Simulation summary

Compound  Space group  System  Method  Remark  Result
an As dangling bond (backed by two Ga and one Al) near the interface of Al2O3 on As-terminated GaAs(001)  -  1.0 Å into the GaAs from interface 2, the lower As-terminated (001) face of GaAs against Al2O3, total charge 0, reaction: As-H + H2O → As-OH + H2  r2SCAN  one path at one site in one model; not checked against measurements  energy of reaction (final minus initial state) -0.22 eV
amorphous La2O3  -  reaction La-O + NH3 → La-NH2 + H-O of one molecule with one La-O bond, at one 2.34 Å bond picked as typical, with the attacked La bonded to 7 O, and the leaving O to 4 La at angles of 96°, 102° and 102° to the bond  r2SCAN+rVV10  barely checked against measurements; a learned potential made the glass; other bonds change too; probably about 0.2 eV too low, to judge by coupled cluster on molecules; the search is unsure in glasses with a metal; includes the molecule's move from another atom, where it may react more easily; the attacked bond doesn't fully break; a higher saddle may lie on the way  E_a (from the molecule's lowest state next to the bond) 1.44 eV
free-standing GaN(110) film, zinc blende (F-43m), 10 cation layers  -  indexed on a 4.5 × 4.5 × 4.5 Å cell, 2×2 cell, with 3 H2O taken up on each face per 57 Å² cell  r2SCAN on r2SCAN+rVV10 geometries  not checked against measurements  ΔE vs. bulk WZ (P63mc) + free H2O at 0 K 6.9 meV per cation; E_parent − E_wurtzite, wurtzite being P63mc 13.8 meV per cation
Ru(0001), with a quarter layer of O in hcp hollows (2×2)  -  band of the rock of CH3 bonded to N (mixed with the antisymmetric N-C stretch of CH3 bonded to N; the 3rd highest in wavenumber of 3 such; 2 modes per cell) at the reacting site after the step SiMe3(NMe2) → SiMe3* + NMe2*, 1.0 nm² cell  PBEsol  not checked against measurements; the product may have lower forms  infrared intensity per cell for polarization perpendicular to the surface 0.5 km/mol
HfC  Fm-3m, cubic  La impurity, rich limits set by the pure elements or spontaneous vacancies, ignoring other compounds  optB86b-vdW on r2SCAN geometries  the same calculation in r2SCAN missed its lab check; this route is in doubt  equilibrium activation energy for diffusion by the Hf vacancy mechanism, relative to its most stable site (Hf-rich limit) 10.73 eV; equilibrium activation energy for diffusion by the Hf vacancy mechanism, relative to its most stable site (C-rich limit) 9.31 eV
w-ZnS:Cd with Cd at 8.33% of cation sites  -  stress-free, one quasi-random Zn44Cd4S48 cell, lowest unconstrained path found for polarization reversal in 48 formula units  LDA  not checked against measurements  polarisation switching barrier 86.0 meV per formula unit
Al(acac)(CH3)* → Al(CH3)* + acac* on Pt(111)  -  acac: acetylacetonate  RPBE//rev-vdW-DF2  DFT didn't follow the whole path  intrinsic activation energy of the surface step, from the adsorbed reactant 1.72 eV
Ta(CH3OH)(CH3O)4(NH2)* → Ta(CH3O)4(NH2)* + CH3OH* on the N-terminated ε-TaN(10-11) surface  -  -  rev-vdW-DF2  this method puts whole depositions too far uphill; a bond is so stretched that an adsorbate may be little more than its pieces  ΔE_rxn (species adsorbed separately) -1.32 eV
N on Si's site with added H near the interface of nitrided SiO2 on Si(001)  -  4.2 Å into the Si from interface 1  HISS  one site in one model; shallow levels aren't counted  defect charge stable across the Si bandgap 0.00 e
4H-SiC  -  Se dopant on a C site (SeC), 4H polytype, charge +1, spin 1/2, on the hexagonal site of C, about Cs symmetry, nucleus: Si with 4 C at 1.88 to 1.90 Å, 2.68 Å from the atom with the most spin  r2SCAN on HSE06 geometries  the isotropic part lacks core polarization  isotropic part of the ²⁹Si hyperfine tensor 5.20 MHz; axial component b of the ²⁹Si hyperfine tensor (A∥ = a + 2b) -1.91 MHz
W substituting for Ti in amorphous Ru50Ti50  -  mean over sites  RPBE on r2SCAN geometries  not checked against measurements; a learned potential made the glass; only 1 site gave a value  substitution energy relative to bulk W and bulk Ti 1.00 eV
Ga2O3  R-3c  corundum-type structure, in tension along [0001], other stresses relaxed  r2SCAN  -  deformation energy ΔE at 1% strain in tension 0.9 meV atom⁻¹; deformation energy ΔE at 2.5% strain in tension 5.7 meV atom⁻¹; deformation energy ΔE at 5% strain in tension 22.9 meV atom⁻¹; deformation energy ΔE at 7.5% strain in tension 50.9 meV atom⁻¹; deformation energy ΔE at 10% strain in tension 89.2 meV atom⁻¹
α-cristobalite SiO2(101) surface with 4.9 single silanol groups per nm²  -  band of the bend of OH bonded to Si (mixed with the Si-O stretch of OH bonded to Si; the lower in wavenumber of 2 such; one mode per cell) at the reacting site after the step O-Hf(C5H5)(OH)2* + H2O → O-Hf(OH)3* + CpH (earlier: HfCp(NMe2)3 binds at O-H and loses NMe2 as HNMe2, then H2O replaces the grafted group's NMe2 with OH, releasing HNMe2 (twice)), 1.6 nm² cell  rev-vdW-DF2  such values missed their lab check in r2SCAN+rVV10; the product may have lower forms  band position (harmonic approximation) 974 cm-1
a-HfOF2  -  reaction Hf* + F* + HI(g) → HfI* + HF(g) at a top Hf atom (originally bonded to 6 F), 1.39 nm² cell  ωB97M-V//r2SCAN+rVV10  not checked against measurements; one site of one small amorphous model  ligand-uptake reaction energy 0.43 eV
O-substituted two-Si-backed N dangling bond in the interface region of Si3N4 on polar GaN surfaces  -  2.5 Å into the amorphous Si3N4 from interface 2, the N face, (000-1), of GaN against Si3N4  TASK  one site in one model; one charge is only metastable; its depth differs with its charge; the same calculation in HSE06 missed its lab check  (0/-1) charge transition level above the VBM of GaN 3.73 eV; (0/-2) charge transition level above the VBM of GaN 3.67 eV
a free-standing (010) film of 6 cation layers cut from non-polar orthorhombic (Pbcn) Hf0.5Zr0.5O2  -  indexed on a 4.9 × 5.7 × 5.2 Å cell, Hf and Zr in alternate planes, with 2 H2O taken up on each face per 26 Å² cell  LDA on r2SCAN+rVV10 geometries  the same calculation in r2SCAN+rVV10 missed its lab check; the bare film is only metastable; it may have no barrier to the lower form; only metastable  total-energy change on adsorption per H2O added to the pristine slab (negative if stabilizing) -1.596 eV
complexation of aqueous Hf(OH)4(H2O)2 by C3H7NO3 to form Hf(C3H6NO3)(OH)3(H2O) plus 2 H2O  -  ligand, in any protonation state: L-serinate  r2SCAN-D4/SMD//B3LYP-D4 with no outer waters  not checked against measurements, and ωB97M-V/SMD's mean absolute error on binding constants is 9.3 log units  log_10 K (25 °C) 3.4
amorphous In-Ga-Zn oxide (In:Ga:Zn = 2:3:1)  -  O atom (bonded to 2 In, 1 Ga and 1 Zn; 2.88 Å from the defect) at an O vacancy (charge 0; the missing O was bonded to 1 In and 2 Ga; nearest metals Ga at 1.6 Å, In at 1.7 Å, Ga at 2.2 Å, Zn at 2.9 Å and In at 3.1 Å)  r2SCAN  not checked against measurements; a learned potential made the glass; with the core hole its sign may differ  O 1s binding energy shift in the initial-state approximation, relative to the O mean in the pristine film -0.14 eV; O 1s binding energy shift in the initial-state approximation, relative to the same atom without the defect 0.02 eV
acid-base equilibrium [Ta(C4H3O6)(OH)3]⁻ + H2O ⇌ H⁺ + [Ta(C4H3O6)(OH)4]²⁻ in water  -  ligand, in any protonation state: L-tartrate  ωB97M-V/C-PCM//B3LYP-D4 with no outer waters and a literature proton hydration energy  the same calculation in ωB97M-V/SMD missed its lab check  dissociation constant (pKa, 25 °C) 9.7
α-Ga2O3:Nb (R-3c) with 1.56% of Ga replaced by Nb (6.5 × 10^20 cm^-3)  -  periodic array of neutral dopants, at the undoped r2SCAN lattice, no spin-orbit coupling  LAK on r2SCAN geometries  not checked against measurements; dopant states pin the Fermi level, so the carrier count is an estimate  dopant-induced VB edge shift (host-core reference) -0.017 eV; spectral weight P_Km(k) of the valence band edge state 98 %; Nb contribution to the valence band maximum 0.1 %; spin splitting at the top of the valence band (E_minority − E_majority) 0.003 eV; ΔE_CBM (doped minus undoped, host cores aligned) 0.053 eV; remaining spectral weight at the bottom of the conduction band 98 %
α-Al2O3  -  complex formed by a C dopant on an Al site and a F dopant on an O site (CAl–FO), charge +3, spin 1/2, about C1 symmetry, nucleus: Al with 6 O at 1.83 to 2.00 Å, 1.88 Å from the atom with the most spin  PBEsol on HSE06 geometries  the isotropic part lacks core polarization  ²⁷Al Fermi contact coupling A_iso -18.5 MHz; axial part b of the aluminum-27 hyperfine interaction (A∥ = A_iso + 2b) 0.53 MHz
clean Si-Co-Si trilayer-terminated CoSi2(111)  -  Cl atom (bonded to Si and Co of the surface) of reacted MoOCl4 (split into Cl2MoO (on Co and Si), Cl (on Si) and Cl (on Co and Si)), coverage 0.91 per nm²  RPBE ΔSCF on r2SCAN+rVV10 geometries  not checked against measurements; other products may be lower  ΔBE(Cl 2p3/2) vs. Cl bonded to Mo in MoOCl4(g) (adsorbate-free surface work function Φ added) -1.77 eV
HfH(NH)Cl on the Hf/N-terminated (100) surface of HfN  -  -  rev-vdW-DF2  -  Bader charge on the adsorbate (net) -0.74 e; work function shift on adsorption at 1 adsorbate per 1.03 nm² 0.37 eV; highest adsorbate normal-mode frequency (harmonic approximation) 3447 cm-1
F-43m InSb host with cadmium incorporated at 3.12% of the indium lattice positions (4.5×10²⁰ cm⁻³)  -  periodic array of neutral dopants, at the undoped r2SCAN+rVV10 lattice, no spin-orbit coupling  HSE06 on r2SCAN geometries  not checked against measurements  VBM position above E_F in the charged, jellium-compensated undoped cell with the same hole count 0.205 eV